Computed values

Task: estimate the RPBE ΔSCF on r²SCAN+rVV10 geometries result for a surface Ru atom (bonded to 9 Ru, and to Ta of the adsorbate; level with the adsorbate-free surface's top heavy atom) beside the adsorbed product of the step TaCl5 → TaCl4* + Cl* on clean Ru(0001) (adsorbate coverage of 0.99 per nm²) (remark: its lab check passed, but had no case like this; the product may have lower forms).
Answer: EB(Ru 3d5/2) (EF = 0, calibrated to one experimental line) 279.72 eV and Ru 3d5/2 chemical shift referenced to the substrate's own Ru 3d5/2 line -0.27 eV